DFT results

- fcc Ni(100) deposited on tetragonal MnGa(001): r2SCAN+rVV10 work of separation 4.89 J/m², shortest distance across 2.35 Å
- Rh(111) on ZnWO4(010) (wolframite structure): r2SCAN+rVV10 (remark: this method failed a lab check: a work of adhesion's change between two substrates) work of separation 1.22 J/m², work of adhesion (at most twice the metal's surface energy) 1.22 J/m², contact angle 123 degrees
- orthorhombic CaTiO3(001) deposited on tetragonal CuInS2(110): r2SCAN+rVV10 work of separation 1.10 J/m², shortest distance across 2.19 Å, interface dipole -1.09 eV
- NaCl-type LiI(100) deposited on orthorhombic Ba3P4(110): r2SCAN+rVV10 work of separation 0.532 J/m², shortest distance across 2.49 Å, interface dipole 0.513 eV
- rhombohedral CdCl2(0001) deposited on hexagonal MoSe2(0001): r2SCAN+rVV10 work of separation 0.227 J/m², shortest distance across 3.56 Å, interface dipole -0.0417 eV
- rhombohedral Al2O3(11-23) deposited on t-ZrO2(001): r2SCAN+rVV10 work of separation 2.15 J/m², shortest distance across 1.73 Å, interface dipole -0.805 eV
- trigonal MgCl2(0001) deposited on rhombohedral Ge4As2Te7(0001): r2SCAN+rVV10 work of separation 0.183 J/m², shortest distance across 3.76 Å, interface dipole -0.0476 eV
- Fm-3m CdO(100) on P4/nmm WO3(001): r2SCAN+rVV10 work of separation 0.370 J/m², shortest distance across 2.43 Å, interface dipole -1.68 eV